DFT results

When the (110) surface of CoNi5 (P4/mmm) (3.5 Å film) is calculated with HSE12 (remark: doubtful: the run may have ended in a false, metastable or unconverged electronic or spin state), the magnetic moment is 1.17 μB/atom. When the (10-11) surface of Ir2Ni3 (R-3m) (6.8 Å film) is calculated with LDA, the magnetic moment is 0.31 μB/atom.